DFT results

According to ωB97M-V/C-PCM//B3LYP-D4 with no outer waters and a literature proton hydration energy, the dissociation of aqueous [Co(C<sub>2</sub>H<sub>3</sub>N<sub>3</sub>)(H<sub>2</sub>O)<sub>5</sub>]²⁺ into [Co(C<sub>2</sub>H<sub>2</sub>N<sub>3</sub>)(H<sub>2</sub>O)<sub>5</sub>]⁺ and H⁺ (ligand, in any protonation state: 1,2,4-triazole) (remark: the same calculation in ωB97M-V/SMD missed its lab check) has a pK_a at 25 °C of 3.7. At the r2SCAN ΔSCF on r2SCAN+rVV10 geometries level, a surface C atom (bonded to 3 H, and to C of the adsorbate; 1.6 Å above the adsorbate-free surface's top heavy atom) beside reacted EtCOOH (turned into C4H9O2 (with CH3 from the slab, on Si)) on non-crystalline SiO<sub>2</sub> carrying 4.1 Si-CH<sub>3</sub> terminations per nm² of surface (adsorbate coverage of 0.69 per nm²) (remark: its lab check passed, but had no case like this; one small patch, and a learned potential made the glass; other products may be lower) shows a C 1s core ionization energy (relative to the vacuum level of the surface with no adsorbate, calibrated using one experimental peak) of 289.92 eV. At the DD-PBE0 level, an interstitial O2 molecule in amorphous In-Ga-Zn oxide (In:Ga:Zn = 1:4:1) (at a site beside a void where it rests at charge 0 as a triplet O2 molecule, with O bonded to no metal, and O bonded to no metal) (remark: a learned potential made the glass; not checked against measurements, and a related check on crystals missed; one site in one model) shows an effective correlation energy U_eff of -0.03 eV. At the LC-ωPBE-D3(BJ)/SMD//B3LYP-D4 level, the aqueous cleavage of the Si-O bond of SiF3-OB(OH)3⁻ (a cluster model of borosilicate glass) by water (+3 explicit H2O, pure H2O, associative) (remark: this method missed its lab check) shows a free energy of the pre-reaction complex with respect to the isolated reactants at 25 °C of 12.4 kJ mol⁻¹, a ΔG<sub>TS1</sub> relative to the sum of the isolated reactants (Si–O bond making, T = 25 °C) of 30.7 kJ mol⁻¹, a Gibbs free energy of the first intermediate (adduct) relative to the separated reactants at 25 °C of 19.9 kJ mol⁻¹, a G<sub>rel</sub> of intermediate 2 (adduct, 25 °C, reference: reactants at infinite separation) of -2.3 kJ mol⁻¹, a Gibbs free energy of TS3 (H transfer) relative to the separated reactants at 25 °C of 17.0 kJ mol⁻¹ and a Gibbs free energy change for forming the third intermediate (adduct) from the isolated reactants at 25 °C of 5.9 kJ mol⁻¹. At the r2SCAN with HSE06 band edges level, interstitial Cr in rhombohedral BaTiO3 (R3m) (remark: a lower state may be missing; a further charge may be stable) shows a lowest value of q among the stable charge states of 1 e. At the ωB97M-V//r2SCAN+rVV10 level, an inhibitor layer of benzenethiol (bound by PhSH + OH* → C6H5S* + H2O) on a-Al<sub>2</sub>O<sub>3</sub> with a surface OH coverage of 7.2 per nm² (slab cell with a surface area of 1.11 nm²) (remark: r2SCAN+rVV10 missed its lab check on layers' densities and losses; one patch of a glass that a learned potential made; the full layer is unfavourable at 200 °C and 100 Pa; the slab has a lower form) shows a number of molecules per unit area at saturation (until sites run out or further molecules gain over 0.6 eV less than the first) of 3.6 molecules per nm². At the r2SCAN+rVV10 with HSE06 band edges level, a C-for-Mo substitution (C<sub>Mo</sub>) in 3R-molybdenum(IV) sulfide shows a zero-phonon line (ZPL) for electron capture at q = 0 of 0.87 eV, a relaxation energy for electron capture in charge state 0 of 0.07 eV and an emission bandwidth at 300 K for electron capture by a center of charge 0 of 0.15 eV. At the r2SCAN+rVV10 level, a gain peak (mostly the Si-H stretch of SiH bonded to three Si) in the infrared difference spectrum (after less before, reacting groups only, field normal to the surface, 20 cm-1 line width) of the step SiH4(g) → SiH3* + H* (at two neighbouring top atoms (bare Si and bare Si)) on H-terminated Si(111) (apart from the reaction site) (A<sub>cell</sub> = 1.2 nm²) (remark: the product may have lower forms) shows a wave number (harmonic) of 2145 cm^-1. At the r2SCAN-D4//ωB97X-D3(BJ) level, the gas-phase reaction MoOF4 + Si(CH3)(OSiH3)3 → Mo(OSi(OSiH3)3)(CH3)F4 (second reactant: a molecular model of a methyl; surface modeled: a low-k organosilicate) (remark: not checked against measurements) shows an enthalpy of reaction at 298 K of 10.7 kJ mol⁻¹. According to HSE06 on r2SCAN geometries, an O atom (bonded to 1 In, 1 Ga and 1 Zn; 2.19 Å from the defect) at interstitial H (charge -1; as H on metal; nearest metals Zn at 1.7 Å, In at 1.9 Å, Zn at 2.5 Å, Ga at 3.0 Å and In at 3.1 Å) in amorphous In-Ga-Zn oxide (In:Ga:Zn = 3:1:1) (remark: such values missed their lab check; a learned potential made the glass; usually not the lowest form at this charge) has a ¹⁷O C_Q of 5.24 MHz. According to B3LYP-D4/C-PCM with no outer waters, [Cu(C<sub>2</sub>H<sub>4</sub>NO<sub>2</sub>)<sub>2</sub>]− in water (distorted T-shaped, singlet, ligand bound by 2 amine N and 1 carboxyl O; ligand, in any protonation state: glycinate) has a highest normal-mode frequency (harmonic) of 3539 cm^-1. At the r2SCAN+rVV10 level, polar orthorhombic (Pca21) ZrO2 with In on 6.25% of the cation sites and compensating vacancies on 1.56% of the O sites ((001) film at 0% biaxial strain, one quasi-random Zr30In2O63 cell) shows an effective number of nearest neighbors of In of 6.2, an average bond length l<sub>av</sub> of In of 2.185 Å, an effective number of nearest neighbors of Zr of 6.7, an average bond length l<sub>av</sub> of Zr of 2.144 Å, an effective number of nearest neighbors of O of 3.4 and an average bond length l<sub>av</sub> of O of 2.145 Å. At the binary-encounter-Bethe (BEB) theory on Hartree-Fock orbitals with an ωB97M-V threshold level, gaseous Si(CH2SiMe3)(OMe)3 (name: trimethoxy(trimethylsilylmethyl)silane) (remark: not checked against measurements) shows a k<sub>ion</sub> (Maxwellian electrons, k<sub>BT</sub> = 2 eV) of 3.9e-16 m³/s, a k<sub>ion</sub> (Maxwellian electrons, k<sub>BT</sub> = 3 eV) of 3.9e-15 m³/s, a k<sub>ion</sub> (Maxwellian electrons, k<sub>BT</sub> = 5 eV) of 3e-14 m³/s and a k<sub>ion</sub> (Maxwellian electrons, k<sub>BT</sub> = 10 eV) of 1.8e-13 m³/s. At the DFT-HSE06 level, interstitial Mn in 3C-SiC (F-43m) (remark: a lower state may be missing; a further charge may be stable; this method missed its lab check) shows a highest stable defect charge state of 2 e and a lowest value of q among the stable charge states of 0.00 e. According to HISS, chlorine incorporated in place of oxygen in a low-density amorphous InGaZnO<sub>4</sub> network (mass density 5.53 g/cm³) (for E<sub>F</sub> at the conduction band minimum and ½Cl<sub>2</sub> and ½O<sub>2</sub> reservoirs, at the oxygen site formerly bound to gallium at 1.81 and 1.90 Å and indium at 2.14 Å) (remark: a learned potential made the glass; not checked against measurements; one site in one model) has an E^f (q = +1) of 1.99 eV. According to HSE06 (relaxed in HSE06), a substitutional nitrogen impurity (N_O) in an amorphous oxide of In and Ga in the atomic ratio 2:1 (threefold O site in the pristine host, with Ga at 1.90 Å and In at 2.03 and 2.18 Å) (remark: a learned potential made the glass; not checked against measurements, and a related check on crystals missed; one site in one model) has a (0/+) thermodynamic transition level below the conduction band edge of 0.16 eV, a (-/0) thermodynamic transition level below the conduction band edge of 0.08 eV, a (-/+) thermodynamic transition level above the valence band edge of 2.32 eV, a (0/+) thermodynamic transition level above the valence band edge of 2.29 eV and a (-/0) thermodynamic transition level above the valence band edge of 2.36 eV. At the PBEsol (partly with r2SCAN force constants) + T-matrix and Boltzmann transport level, a Cu-for-Mg substitution (Cu<sub>Mg</sub>) in B1 magnesium monoxide (1E20 defects/cc, defect charge -1, free-carrier scattering off) (remark: the same calculation in r2SCAN missed its lab check on dopants that give free carriers; the defect's scattering is probably a little low) shows an average phonon-defect scattering rate at 2 THz of 2.9 ns⁻¹, an average phonon-defect scattering rate at 3 THz of 280 ns⁻¹, an average phonon-defect scattering rate at 4 THz of 20 ns⁻¹, an average phonon-defect scattering rate at 6 THz of 32 ns⁻¹, an average phonon-defect scattering rate at 8 THz of 80 ns⁻¹ and an average phonon-defect scattering rate at 12 THz of 100 ns⁻¹. At the PBE0-D3(BJ) level, the gas-phase reaction SiH2Me2 → SiMe2 + H2 (remark: the same calculation in ωB97M-V missed its lab check) shows an enthalpy of activation, ΔH‡, at T = 298 K for one step of 262.5 kJ mol⁻¹ and a single-step entropy of activation, ΔS‡, at 298 K and 1 bar of 6 J/(mol K). According to DFT-r2SCAN, the O-site N dopant in amorphous InGaZnO (In/Ga/Zn = 2/1/1) (on a host O site, original nearest neighbours Zn (1.92 Å), Zn (2.02 Å), In (2.09 Å) and In (2.15 Å)) (remark: a learned potential made the glass; not checked against measurements, and a related check on crystals missed; the RPA puts such levels lower in energy; one site in one model) has a (-/+) thermodynamic transition level below the conduction band edge of 0.68 eV. According to r2SCAN+rVV10//rev-vdW-DF2, the reaction TiCpCl3* + H* → TiCl3* + CpH* on Si-terminated TiSi(210) (axes b < c < a) (remark: the same calculation in rev-vdW-DF2 missed its lab check; the saddle is only one stage's, and another may be higher; a lower path, on which other bonds change too, may exist; a much lower path may exist; DFT didn't follow the whole path) has an E<sub>a</sub> relative to separately adsorbed reactants of 1.49 eV. At the ωB97M-V/SMD//B3LYP-D4 level, the aqueous cleavage of the Si-O bond of Si(OH)2-O in the ring Si(OH)2O(Si(OH)2O)3 (a cluster model of SiO2) by water (3 further explicit waters, in pure water, associative path) (remark: this method missed its lab check) shows a Gibbs free energy of activation ΔG‡ at 25 °C for the greatest climb from the reactants or any previously reached minimum of 81.8 kJ mol⁻¹ and a log10 of the Eyring rate constant per bond (s⁻¹) in pure water at 25 °C of -1.5. According to DFT-r2SCAN, an O atom (bonded to 2 In and 2 Zn; 3.82 Å from the defect) at interstitial H (charge +1; as a hydroxyl; nearest metals Zn at 2.4 Å, Zn at 2.5 Å, Ga at 2.6 Å, In at 2.7 Å and In at 2.8 Å) in amorphous In-Ga-Zn oxide (In:Ga:Zn = 4:2:3) (remark: not checked against measurements; a learned potential made the glass; without the cell's charged background, about 0.2 eV higher per unit of positive charge; with the core hole its sign may differ) has an initial-state contribution to the O 1s binding energy shift from the average over O atoms in the defect-free film of 0.31 eV and an initial-state contribution to the O 1s binding energy shift, referenced to the same atom with no defect present of 0.08 eV. At the rev-vdW-DF2 level, CF3CCHC(CF2)O adsorbed on Al-terminated θ-CuAl2(001) (remark: this method missed its lab check) shows a formation energy with H<sub>2</sub>O(g), CH<sub>4</sub>(g), HF(g) and H<sub>2</sub>(g) as reference species of 6.88 eV. At the optB88-vdW//r2SCAN+rVV10 level, WF6 adsorbed on amorphous Si<sub>3</sub>N<sub>4</sub>, surface groups: 4.3 NH<sub>2</sub>/nm² + 4.3 NH/nm² (slab cell with a surface area of 1.16 nm²) (remark: not checked against measurements; one patch of a glass that a learned potential made; the adsorbed molecule has a nearly broken bond; the slab has a lower form) shows a ΔE<sub>ads</sub> for the molecularly adsorbed state (negative = stable) of -1.21 eV. According to LAK, V_O in a TaC(001)/m-HfO<sub>2</sub>(001)/TaC(001) stack (in the m-HfO<sub>2</sub> dielectric, 4.7 Å from the terminating plane of the electrode at interface 2, first shell of 3 Hf, density per area 7.5×10¹³ cm⁻²) (remark: one site in one model; the charge is unsure) has a charge state at the electrode Fermi level of 1 e. At the DFT-HSE06 level, interstitial C in zinc-blende GeSi (F-43m) (remark: a lower state may be missing; this method missed its lab check) shows a highest stable defect charge state of 1 e and a lowest value of q among the stable charge states of -1 e. At the DFT-PBEsol level, Pca2₁ HfO<sub>2</sub> with Al on 3.12% and Nb on 3.12% of the cation sites (σ = 0, one Hf<sub>30</sub>AlNbO<sub>64</sub> SQS supercell, coherent polarization reversal with polar/spacer layer exchange) (remark: not checked against measurements) shows a polarization switching barrier of 66.0 meV per formula unit, a reaction energy of polarization switching, E<sub>final</sub> − E<sub>initial</sub>, without dopant rearrangement of -1.8 meV per formula unit and a spontaneous polarization P<sub>s</sub> (half the switched charge along c) of 52.3 μC cm⁻². At the rev-vdW-DF2 level, CH3OH adsorbed on Si-terminated IrSi(011) (axes b < a < c) (remark: this method missed its lab check) shows a ΔE<sub>ads</sub> (negative for stable adsorption) of -0.98 eV and a reaction energy to form it from the gases CH<sub>4</sub>, H<sub>2</sub>O and H<sub>2</sub> of 0.20 eV. According to harmonic transition-state theory on rev-vdW-DF2, the formation of Al(CH<sub>3</sub>CH(CH<sub>2</sub>)CH<sub>3</sub>)2I* and TaI<sub>4</sub>* from Al(CH<sub>3</sub>CH(CH<sub>2</sub>)CH<sub>3</sub>)2* and TaI<sub>5</sub>* on the Al termination of Al<sub>3</sub>Ta(110) (remark: this method missed its lab check on barriers; close to its periodic image, so may depend on the cell's size; a lower minimum lies just before the saddle) has a log10 of the site-normalized forward rate constant in s⁻¹ at unit coverages, 200 °C of 13.0, a log10 of the site-normalized forward rate constant in s⁻¹ at unit coverages, 300 °C of 13.1 and a log10 of the site-normalized forward rate constant in s⁻¹ at unit coverages, 400 °C of 13.0. At the RPBE//rev-vdW-DF2 level, Cl(ads) on tetragonal WSi<sub>2</sub>(112), Si-terminated (remark: the same calculation in rev-vdW-DF2 missed its lab check) shows a ΔE<sub>ads</sub> (negative for stable adsorption) of -3.49 eV and an energy of formation from HCl(g) and H<sub>2</sub>(g) of -1.29 eV. According to PBEsol on r2SCAN+rVV10 geometries, a vacuum-separated Hf<sub>0.5</sub>Zr<sub>0.5</sub>O<sub>2</sub> (011) slab containing 12 cation planes and constructed from the non-centrosymmetric orthorhombic structure (space group Pca2_1) (P ∥ c, alternating Hf/Zr planes, 3 H<sub>2</sub>O(ads) per face and 1 H⁺ moved (P+ face → P− face) per 37 Å²) (remark: not checked against measurements; rough, as the bare film leaves this phase) has a total adsorption energy E<sub>ads</sub> of H<sub>2</sub>O per cell, referenced to the clean film (negative = exothermic) of -7.536 eV. According to CCSD(T)//ωB97X-D3(BJ), the AgCl⁻ + PH<sub>3</sub> channel of dissociative attachment to AgCl(PH<sub>3</sub>) in the gas phase (remark: not checked against measurements) has an E<sub>th</sub> (thermochemical, 0 K) of -0.18 eV.